Calculated properties

PBE predicts that tetragonal Al8Mn4Lu (I4/mmm) has a highest spin moment of any atom of 1.720 μB.
r2SCAN predicts that hexagonal LaB2 (P6/mmm) has a softest optical mode frequency at q = 0 (negative if unstable) of 264.5 cm⁻¹.
PBEsol predicts that Ga2Al2SnO8 (C2/m) has a shortest Al–neighbor distance in the first coordination shell of 1.865 Å and a longest Al–X distance (X = first-shell neighbor) of 2.034 Å.
PBEsol gives monoclinic ordered In0.75Ga0.25N (C2/m) an a-axis lattice constant of 10.18 Å, a b of 4.583 Å, a lattice constant c of 9.078 Å, a theoretical density of 8.251 g/cm^3, an avg. NN distance rNN of 2.193 Å and a conventional unit-cell parameter β of 116.6 deg.
LDA predicts that cubic ordered NaIn0.5Ga0.5 (F-43m) has a density of states within about 0.2 eV of the Fermi energy of 0.228 states/eV per atom and a mean Fermi velocity ⟨vF⟩ of 7.500 10⁵ m/s.
PBEsol predicts that KTaO3 (Pm-3m) (-1.5% uniaxial strain along [111]) (remark: doubtful: the result may have an error that comes from the set-up or the analysis) has an effective mass of electrons of 0.40 m₀. In experiments on unstrained KTaO3 (perovskite, Pm-3m), the electron mass is 0.8 m_e (density-of-states, Seebeck coefficient).
PBEsol predicts that cubic GeNiSi (F-43m) (biaxially strained by +2% in the (001) plane) has a volume of 14.4 Å^3/atom.
SevenNet-0 (machine-learned potential) predicts that cubic BiTl2Rb (Fm-3m) has a volume of 35.4 Å^3/atom.